Simulation summary

PET-OMat-S (machine-learned potential) run on In₃Sn in I4/mmm (remark: doubtful: the cell and its end members may not have kept one structure) finished: alloy formation energy referenced to the I4/mmm phases of indium and tin = -18.62 meV atom⁻¹